At the RPBE on r²SCAN+rVV10 geometries level, K (single atom) / free-standing 1L h-BN with one V_B (remark: the same calculation in r2SCAN+rVV10 missed its lab check) shows a binding energy at the global-minimum site with respect to the free atom, positive if bound of 3.76 eV, a transition-state energy for penetration relative to the free atom of 1.68 eV, a most favourable site energy, adatom on the perfect sheet taken as zero of -3.84 eV and an energy difference between the penetration transition state and an adatom on the pristine sheet, positive if the transition state is higher of 1.60 eV. According to transition-state theory on ωB97M-V//r²SCAN+rVV10, the reaction [C5H7O2]* + Mo(cht)(CO)3 → [C5H7O2]Mo(cht)(CO)2* + CO (Mo(cht)(CO)3 = tricarbonyl(cycloheptatriene)molybdenum) at a full inhibitor layer of acetylacetone (enol) (bound by Hacac + OH* → C5H7O2* + H2O; 3.6 per nm²) on a-Al<sub>2</sub>O<sub>3</sub> with an OH site density of 7.2 sites/nm² (lateral cell area 1.11 nm², under 10 Pa of gas) (remark: not checked against measurements; an unconfirmed saddle; one patch of a glass that a learned potential made; the slab has a lower form; with estimated vibrations) has an Arrhenius activation energy referenced to the adsorbed state at 250 °C of 1.61 eV, a lg(k/s⁻¹) for the reaction starting from the adsorbed state, 250 °C of -3.7, a log10 of the reverse rate constant in s⁻¹ at 250 °C of 8.8 and a base-10 logarithm of the reactive sticking coefficient, 250 °C of -15.3. According to r²SCAN+rVV10 + harmonic transition-state theory on rescaled rev-vdW-DF2 geometries and vibrations, nitrogen diffusion from below toward the Ir(111) surface (N coverage 10.3 nm⁻² (6 per cell), least strongly bound atom, lowest-energy site at depth 2.15–4.3 Å → lowest-energy subsurface site at depth ≤ 2.15 Å, others stay on the surface) (remark: not checked against measurements) has a lg(k/s⁻¹) at 200 °C of -1.0, a lg(k/s⁻¹) at 300 °C of 1.5 and a lg(k/s⁻¹) at 400 °C of 3.2. At the r²SCAN+rVV10//rev-vdW-DF2 level, the elementary step TiI4* + H* ⟶ TiI3* + HI* on Al-terminated γ-phase TiAl(110) (remark: this method puts whole depositions too far uphill; the energy of spin polarization is rev-vdW-DF2's; an adsorbed state has a lower form, perhaps behind a barrier; the slab's lower magnetic state isn't used) shows a ΔE<sub>rxn</sub> (species adsorbed separately) of 0.26 eV. At the r²SCAN-D4/SMD//B3LYP-D4 with no outer waters level, the reaction [Fe(H<sub>2</sub>O)<sub>6</sub>]³⁺ + C<sub>3</sub>H<sub>6</sub>NO<sub>2</sub>⁻ ⇌ [Fe(C<sub>3</sub>H<sub>7</sub>NO<sub>2</sub>)(OH)(H<sub>2</sub>O)<sub>4</sub>]²⁺ + H<sub>2</sub>O in aqueous solution (ligand, in any protonation state: β-alaninate) (remark: the same calculation in ωB97M-V/SMD missed its lab check; the method's mean absolute error on like measurements is 8.8 log units) shows a lg K for complex formation at 25 °C of 27.9. At the harmonic transition-state theory on optB88-vdW//rev-vdW-DF2 level, the reaction C2* → 2 C* on Mo(110) precovered with 10.7 O per nm² (surface cell area 1.12 nm²) (remark: the same calculation in rev-vdW-DF2 missed its lab check on clean surfaces' barriers; the layer rearranges into a higher form than its reference, and a lower one may exist; the layer has a lower arrangement that the search missed) shows a log10 k<sub>fwd</sub> (s⁻¹) at 200 °C of 4.9, a log10 k<sub>fwd</sub> (s⁻¹) at 300 °C of 6.4 and a log10 k<sub>fwd</sub> (s⁻¹) at 400 °C of 7.4. At the HISS level, La<sub>Hf</sub>–Vac<sub>O</sub> in monoclinic hafnium dioxide (space group P2<sub>1</sub>/c) (3-coordinate O site, mean O–Hf bond length 2.08 Å, spin-only moments 0 μB (charge +1) and 1 μB (charge 0)) (remark: the host also self-traps holes; such barriers missed their lab check, and real ones can be far lower) shows a Marcus activation energy for hole capture by the defect in charge state 0 of 1.95 eV. According to r²SCAN+rVV10, one Kr atom in amorphous Si4O5N2 (at one cell's bottleneck, in a ring of 7 Si, 3 N and 4 O atoms, centred 2.1 Å from the nearest atom of the undisturbed glass, closest contact Kr to O 2.56 Å, at the transition state) (remark: a learned potential made the glass) has a net Bader charge of the krypton atom of 0.01 e, a largest single-atom displacement of the glass network of 0.62 Å and a host strain energy of 1.47 eV. At the r²SCAN with semicore states level, an O atom (bonded to 1 In and 2 Ga at 1.88 to 2.11 Å) in amorphous InGaZnO4 of low density (5.53 g/cm³) (defect-free, quenched sample 3) (remark: such values missed their lab check; a learned potential made the glass) shows an electric quadrupole coupling constant C_Q of the O-17 nucleus of 6.11 MHz. According to RPBE//rev-vdW-DF2, the N-terminated (10-11) surface of ε-phase TaN with a layer of adsorbed Cl atoms (surface cell area 1.12 nm²) (remark: not checked against measurements; the surface itself rearranges) has a ΔE<sub>f</sub> per adsorbate at 10.7 nm^-2 vs. Cl<sub>2</sub>(g), mean of -1.56 eV and a ΔE<sub>f</sub> per adsorbate at 12.5 nm^-2 vs. Cl<sub>2</sub>(g), mean of -1.20 eV. According to r²SCAN with semicore states, a Zn atom (bonded to 4 O at 1.95 to 2.11 Å) in a-GaZnO (Ga:Zn = 2:1) (quenched structure 2, no defects) (remark: such values missed their lab check; a learned potential made the glass) has a ⁶⁷Zn quadrupolar coupling constant C_Q of 25.5 MHz. At the r²SCAN+rVV10 level, the band of the scissor of BH2 bonded to Ge and Si (one mode per cell) at the reacting site after the step BH3(g) + H* → BH2* + H2(g) (at a surface Ge atom next to Si) on H-terminated Si(001)-(2×1) (cell area 2.4 nm²) (remark: not checked against measurements; this method's intensities are noisy on Si and Ge, and weak ones by twofold or more; the product may have lower forms) shows an infrared band strength per cell for out-of-plane polarisation of 8.8 km/mol. According to r²SCAN+rVV10, a 3-atom W cluster on TiN(111), with a full layer of O in the places of the next N, and H on one O in three (non-reacted adsorption configuration) (remark: this method missed its lab check; rests on an intact structure that is metastable against reacting with the surface; an idealized termination; the flat form isn't level) has an energy of the heaped or upright form less the flat-lying form of -0.01 eV. At the PBEsol ΔSCF on HSE06 geometries level, an O atom (bonded to 2 Si at 1.65 to 1.66 Å with an angle of 137°; 2.4 Å from the defect's centre; 0.1 Å into the Si from the Si/SiO2 interface at the channel's upper face) at a Si dangling bond (backed by two Si and one O) with added Br (charge 0; 0.2 Å into the Si from the Si/SiO2 interface at the channel's upper face) in a stack of HfO2/SiO2 on Si(001) (remark: atoms' shifts narrowly missed their lab check; one small model of the interface) shows an O 1s core-level shift relative to the same atom in the defect-free structure of 0.15 eV, an initial-state O 1s binding energy shift relative to the same atom in the defect-free structure of 0.22 eV and a ΔE<sub>B</sub>^final(O 1s), screening term only, vs. the same atom without the defect of -0.07 eV. According to collision theory for hard spheres 5 Å across, the homogeneous gas reaction Zn(C<sub>2</sub>H<sub>5</sub>)<sub>2</sub> + Cl → Zn(C<sub>2</sub>H<sub>4</sub>)(C<sub>2</sub>H<sub>5</sub>) + HCl (abstraction by Cl) (remark: not checked against measurements; no saddle was found, and the real rate may be far lower; the pair may be trapped as a complex) has a log10 of an upper bound on the high-pressure-limit rate coefficient in cm³ molecule⁻¹ s⁻¹ at 100 °C of -9.4, a log10 of an upper bound on the high-pressure-limit rate coefficient in cm³ molecule⁻¹ s⁻¹ at 200 °C of -9.3, a log10 of an upper bound on the high-pressure-limit rate coefficient in cm³ molecule⁻¹ s⁻¹ at 300 °C of -9.3 and a log10 of an upper bound on the high-pressure-limit rate coefficient in cm³ molecule⁻¹ s⁻¹ at 400 °C of -9.2. At the RPBE at r²SCAN's lattice level, C<sub>i</sub> in β-trisilicon tetranitride (Cs geometry, charge q = -1) shows a C–N bond length at the defect of 1.479 Å.